Simulation summary

| Compound | Symmetry | Case | Functional | Remark | Result |
|---|---|---|---|---|---|
| interfacial Al dangling bond backed by three N, with Cl added, in Si3N4 on the polar faces of Al0.25Ga0.75N | - | 0.7 Å into Al0.25Ga0.75N from its metal-face (0001) plane, which forms interface 1 with Si3N4 | HISS | one site in one model; shallow levels aren't counted; a lower structure may be missing | charge state stable throughout the band gap of Al0.25Ga0.75N 0.00 e |
| Cl on O's site in amorphous In-Ga-Zn oxide (In:Ga:Zn = 5:1:3) | - | at an O site originally bonded to Zn at 1.99 Å, In at 2.05 Å, In at 2.09 Å, Fermi level at the conduction band minimum, against ½Cl2 and ½O2 | HSE06 (relaxed in HSE06) | a learned potential made the glass; not checked against measurements; one site in one model; includes a lasting rearrangement of the glass | charged-state formation energy (q = +1) 0.71 eV |
| Mo(acac)3 adsorbed on Si-precovered Mo(110) (11.4 Si/nm²) | - | 1.75 nm² cell, acac: acetylacetonate | rev-vdW-DF2 | - | net charge of the adsorbed species by Bader analysis -1.34 e; work function shift upon adsorption -1.46 eV; harmonic ν_max of the adsorbate 3111 cm^-1 |
| hydroxylated m-HfO2(-111) (2.3 terminal OH and 2.3 μ-OH per nm²) | - | band of the antisymmetric Ga-C stretch of CH2 bonded to C and Ga (one mode per cell) at the reacting site after the step O-H* + GaEt3 → O-GaEt2* + C2H6, in-plane cell area of 1.3 nm² | rev-vdW-DF2 | not checked against measurements; the product may have lower forms | infrared intensity per cell for polarization perpendicular to the surface 2.9 km/mol |
| a-InGaZnO (In:Ga:Zn = 2:1:2) | - | O atom (bonded to 1 Ga and 2 Zn; to 1 Ga and 3 Zn without the defect; 3.25 Å from the defect) at an O vacancy (charge +2; the missing O was bonded to 1 In, 1 Ga and 1 Zn; nearest metals Ga at 1.9 Å, Zn at 2.0 Å, In at 2.6 Å, Ga at 3.3 Å and Ga at 3.3 Å) | HSE06 on r2SCAN geometries | such values missed their lab check; a learned potential made the glass; includes a lasting rearrangement of the glass | oxygen-17 quadrupolar coupling C_Q -4.35 MHz |
| wurtzite GaN | P6_3mc | (Al(Ga)–V(Ga)) defect complex, total magnetic moment 2 μB for q = +1 and 3 μB for q = 0, metastable configuration at q = +1 | DD-r2SCAN | may be a broken-symmetry spin state; the spin is unsure | offset ΔQ of the potential energy curve minima for charge states +1 and 0 1.63 amu^½ Å; max. atomic displacement, +1/0 0.16 angstrom |
| antiferrodistortive SrTiO3 | - | Hg(Ti) center, total spin moment of 0 μB in the +2 charge state and 1 μB in the +1 charge state | DD-r2SCAN | one charge is never the lowest (negative U); depends on the cell's size; may include a distortion of the host itself; such values missed their lab check | lattice relaxation energy in charge state +2, starting from the relaxed structure of charge state +1 1.08 eV; Huang–Rhys factor on the q = +2 potential energy surface, starting from the q = +1 structure 20; effective phonon energy at charge +2, +2/+1 configuration coordinate 47 meV; lattice relaxation energy in charge state +1, starting from the relaxed structure of charge state +2 1.26 eV; Huang–Rhys factor on the q = +1 potential energy surface, starting from the q = +2 structure 22; effective phonon energy at charge +1, +2/+1 configuration coordinate 51 meV |
| W2N | I4_1/amd | Os(i) migration | DFT (r2SCAN) | - | Bader charge on Os in the most stable configuration -1.06 e; magnetic moment of Os in the lowest-energy state 0 μB; defect-induced volume change upon relaxation, lowest-energy state 26.1 Å^3; closest Os-W contact in the lowest-energy structure 2.31 angstrom; closest Os-N contact in the lowest-energy structure 2.90 angstrom |
| ZnTe | F-43m | Pd(i) center | DD-RSH-CAM | a lower state may be missing; this method missed its lab check on levels | zero-phonon line for electron capture in charge state +1 2.37 eV; reorganization energy for electron capture by the q = +1 defect 0.38 eV; mean phonon energy of the q → q − 1 electron-capture transition with q = +1 13 meV; classical electron capture barrier for charge state +1 2.64 eV; photoluminescence peak energy for radiative recombination of a conduction-band electron with the defect in charge state +1 1.99 eV; FWHM at 300 K of the luminescence from electron capture by a centre of charge +1 0.33 eV |
| amorphous Si40O70 cell representing SiOₓ at x = 1.75 | - | one NH3 molecule, at one cell's bottleneck, in a ring of 10 Si and 9 O atoms, centred 1.86 Å from the nearest atom of the undisturbed glass, closest contact H to O 2.09 Å, at the transition state | r2SCAN+rVV10 | the glass is a bond-switching model; a lower path may be missing | guest harm. vib. freq. (7th highest, glass fixed) 700 cm^-1; guest harm. vib. freq. (8th highest, glass fixed) 560 cm^-1; guest harm. vib. freq. (9th highest, glass fixed) 340 cm^-1; guest harm. vib. freq. (10th highest, glass fixed) 260 cm^-1; guest harm. vib. freq. (11th highest, glass fixed) 210 cm^-1 |
| bilayer of H-WSTe (Te-W-S from the bottom) on H-WSTe (S-W-Te from the bottom) sliding from AbA BcB to AbA CaC stacking | - | stacking sequence read from the bottom up, capital letters denote anions | DFT-LDA | not checked against measurements; the LDA lacks long-range dispersion | interlayer BE 12.06 meV Å⁻² |
| polar orthorhombic (Pca21) ZrO2 with La on 9.38% of the cation sites and V on 9.38% of the cation sites | - | stress-free, one quasi-random Zr26La3V3O64 cell | r2SCAN+rVV10 | not checked against measurements; the polar phase is strongly distorted | a-axis lattice constant 5.383 angstrom; unit-cell edge b 5.085 angstrom; cell length c 5.134 angstrom |
| hydroxylated h-La2O3(0001) slab carrying 10.0 OH groups per nm² | - | band of the symmetric Hf-O stretch of O bonded to Hf and three La (mixed with the La-O stretch of O bonded to Hf and three La; one mode per cell) at the reacting site after the step O-H* + O-HfCl3* → (O)2HfCl2* + HCl (earlier: HfCl4 binds at O-H and loses Cl as HCl), in-plane cell area of 1.2 nm² | DFT (PBEsol) | such values missed their lab check in r2SCAN+rVV10; one of several forms of this termination; the product may have lower forms | ν̃_harm 651 cm^-1 |
| wurtzite AlN | P6_3mc | (S(N)–V(Al)) defect complex, total spin moment of 1 μB in the -1 charge state and 0 μB in the -2 charge state | DD-r2SCAN + one-dimensional multiphonon theory with HSE06 coupling | from an extrapolated curve; other routes probably dominate; such values missed their lab check badly, and real capture can be far faster | σ_p(T = 300 K) for direct multiphonon capture of a hole at a defect of charge -2 3.8e-23 cm² |
| a-InGaZnO (In:Ga:Zn = 2:1:3) | - | Zn atom (bonded to 4 O at 1.92 to 2.04 Å), defect-free quenched configuration #6 | r2SCAN with semicore states | such values missed their lab check; a learned potential made the glass | ⁶⁷Zn NQCC (C_Q) -16.9 MHz |
| the reaction O2* → 2 O* on Rh(211) precovered with 5.6 Cl per nm² | - | 1.07 nm² cell | RPBE//rev-vdW-DF2 | an adsorbed state may be short-lived; the saddle is mainly another motion than the bond's breaking | barrier height from the adsorbed reactant to the transition state 0.26 eV |
| bare GeO2(110) in the rutile structure | - | ordered monolayer of the phosphonic acid C12H27O3P (R-PO(OH)2 → RPO3H* + H*, R = dodecyl, H* on a surface anion) | optB88-vdW on rev-vdW-DF2 geometries | not checked against measurements; sensitive to the slab's thickness; a small difference, which magnifies errors | energy change per molecule added on taking the packing density from 2.80 to 3.74 per nm² (negative if energy is released) -3.0 eV |
| protolytic elimination of CH4 from SiI(CH3)3 + HI to form SiI2(CH3)2 in the gas phase | - | - | transition-state theory with Eckart tunneling on PBE0-D3(BJ)//ωB97X-D3(BJ) | the same calculation in ωB97M-V missed its lab check on rates | log10 of the high-pressure-limit rate constant (cm³ molecule⁻¹ s⁻¹) at 100 °C -32.6; log10 of the high-pressure-limit rate constant (cm³ molecule⁻¹ s⁻¹) at 200 °C -28.6; log10 of the high-pressure-limit rate constant (cm³ molecule⁻¹ s⁻¹) at 300 °C -26.0; log10 of the high-pressure-limit rate constant (cm³ molecule⁻¹ s⁻¹) at 400 °C -24.1 |
| clean RuAl(110) slab | - | surface Ru atom (bonded to 6 Al and 4 Ru, and to C of the adsorbate; 0.1 Å above the adsorbate-free surface's top heavy atom) beside intact adsorbed NiCp2, surface coverage 1.00 nm⁻² | RPBE ΔSCF on r2SCAN+rVV10 geometries | its lab check passed, but had no case like this; partly dissociated, with a bond stretched by over 18%; its calibration, in a metal, may not carry over | binding energy of the Ru 3d5/2 photoemission line (zero at the Fermi level, calibrated using one measured line) 278.80 eV |
| bare GaAs(110) surface | - | reaction H2S(g) → SH* + H* (dissociative adsorption; SH goes to the Ga atom and H to the As atom) at two bonded surface atoms (bare Ga and bare As), A = 1.35 nm² per surface cell | r2SCAN+rVV10 | not checked against measurements | adsorption energy of the reactant before it reacts (negative values mean binding) -0.86 eV; energy change on going from the separated reactants to the product -0.95 eV |
| a-InGaZnO4 (cooling rate 3 K/ps) | - | Ga atom (bonded to 4 O; 3.43 Å from the defect) at an O vacancy holding one H (charge -1; as H on metal; the missing O was bonded to 2 In and 2 Zn; nearest metals In at 1.7 Å, Zn at 1.9 Å, In at 2.1 Å, Zn at 2.4 Å and Ga at 3.4 Å) | LAK on r2SCAN geometries | such values missed their lab check; a learned potential made the glass; it may ionize in a larger cell; metals trap two of the electrons, and in HSE06 such forms are almost never as stable as charge +1 | nuclear quadrupole coupling constant C_Q of ⁷¹Ga -17.6 MHz |
| amorphous In-Ga oxide (In:Ga = 1:2) | - | O atom (neighbours Ga at 1.80 Å (which has 4 O), Ga at 1.88 Å (4 O), In at 2.13 Å (5 O); 1.42 Å from the defect) at an O vacancy (charge +2; the missing O was bonded to 1 In and 2 Ga; nearest metals Ga at 1.7 Å, Ga at 1.9 Å, In at 2.2 Å, In at 3.2 Å and Ga at 3.5 Å), 1 eV broadening, energy scale calibrated to ZnO's measured peak | r2SCAN with a full core hole | such values missed their lab check; a learned potential made the glass | X-ray absorption onset E_onset at the O K edge (0.25 Mb criterion) 532.39 eV; O K-edge XAS centroid (528–548 eV) 538.84 eV; O K-edge NEXAFS peak position (1st of 3) 534.4 eV; photon energy of O K-edge absorption peak 2 of 3 536.6 eV; energy of the 3rd of 3 peaks in the O K-edge XAS spectrum 539.1 eV |
| clean W(110) surface | - | band of the skeletal bend at CH bonded to two C and Ru (mixed with the bend of CH bonded to two C and Ru; skeletal bend at Ru bonded to five C and four W; the higher in wavenumber of 2 such; 2 modes per cell) at the reacting site after the step RuCp2 → Ru(C5H5)* + C5H5*, in-plane cell area of 1.1 nm² | r2SCAN+rVV10 | not checked against measurements; the product may have lower forms | infrared intensity per cell for polarization perpendicular to the surface 0.3 km/mol |
| the aqueous cleavage of the Si-O bond of Si(CH2CH2CF3)(OH)2-OSiH3 (a cluster model of a low-k film or a silane's monolayer) by HF with H3O⁺ | - | 3 further explicit waters, etchant at 1 mol/L, its parts already together, associative path | ωB97M-V/SMD//B3LYP-D4 | this method missed its lab check | Gibbs free energy of the reactant complex relative to the separated reactants at 25 °C 24.6 kJ/mol; ΔG_TS1 vs. isolated reactants (Si–F bond making plus 3 H transfers, T = 25 °C) 70.4 kJ/mol; G_rel of the 1st intermediate (adduct, T = 25 °C, referenced to separated reactants) 29.5 kJ/mol; relative free energy of the second transition structure (H transfer) at 25 °C, with the sum of the isolated reactants set to zero 53.2 kJ/mol; second-intermediate free energy referenced to the free reactants (adduct, 25 °C) 45.0 kJ/mol; G_rel of the 3rd intermediate (adduct, T = 25 °C, zero at isolated reactants) 40.7 kJ/mol |
| Ru2Al3 | I4/mmm | Ca(Al) center, lowest-energy inequivalent site, rich limits bounded by the elemental phases or spontaneous vacancy formation, competing compounds not considered | PBEsol on r2SCAN geometries | not checked against measurements | dissolution energy of Ca from bulk Ca (Ru-rich) 1.72 eV; dissolution energy of Ca from bulk Ca (Al-rich) 2.84 eV |
| ferroelectric LiNbO3 | R3c | Pt on Nb's site, with the pure elements as reservoirs | r2SCAN with HSE06 band edges | not checked against measurements | ΔH_f (E_F = E_VBM + E_g/2) 9.05 eV; lowest-formation-energy charge state at midgap -1 e |
| bare NiSi(010), in the setting Pnma, whose b is the shortest axis | - | O atom (bonded to H and Si, and to Si of the surface) of intact adsorbed SiMe3(OH), coverage 0.89 per nm² | r2SCAN ΔSCF on r2SCAN+rVV10 geometries | not checked against measurements; the thin slab distorts; the surface is metastable, as it has a lower form | core-level O 1s binding-energy shift (relative to O bonded to H and Si in gaseous SiMe3(OH), after adding the adsorbate-free surface's work function) 0.05 eV; initial-state part of the O 1s shift (relative to O bonded to H and Si in gaseous SiMe3(OH), after adding the adsorbate-free surface's work function) 3.23 eV; final-state (screening) part of the O 1s shift (relative to O bonded to H and Si in gaseous SiMe3(OH), after adding the adsorbate-free surface's work function) -3.18 eV |
| S-covered (15.3 per nm²) rearranged C54-TiSi2(001), starting from the bare surface | - | removal of one surface atom as SiS(g), surface area of 1.57 nm² per cell | RPBE//r2SCAN+rVV10 | not checked against measurements; a rebuilt layer, which a real surface needn't reach; an upper bound | removal energy at the easiest site found, with any ligands taken from the surface 1.94 eV |
| a single W adatom on Ru(0001) with Sb in a quarter of its top layer | - | - | RPBE | not checked against measurements; the adatom is metastable, as it's lower once it enters or rearranges the surface; it may sink or react before it hops; the added element's arrangement is assumed | ΔE_hop, easy direction 1.296 eV; energy barrier for the exchange mechanism with a surface atom 0.983 eV |
| gas-phase abstraction Cu(hfac)(vtms) + CH3 → Cu(Si(CH2)(CH3)2(CHCH2))(hfac) + CH4 | - | hfac: hexafluoroacetylacetonate, vtms: vinyltrimethylsilane, SiC5H12 | PBE0-D3(BJ)//ωB97X-D3(BJ) | the same calculation in ωB97M-V missed its lab check on transition metals' reaction enthalpies | reaction enthalpy ΔH_r (298 K) -13.6 kJ/mol |
| the transition state of the gas-phase protolysis WO(OH)2Cl2 + H2O → WO(OH)3Cl + HCl | - | singlet path | ωB97X-D3(BJ) | - | magnitude of the imaginary vibrational frequency 444 cm^-1; overall charge on the first reactant's atoms by Hirshfeld (stockholder) partitioning -0.01 e |
| orthorhombic GeSe | - | Hf(Ge) center | hybrid DFT (HSE06) | spin-orbit coupling matters here, and is left out; a less sure level; less sure for a partly filled d or f shell | donor ionization energy (0/+) 0.18 eV |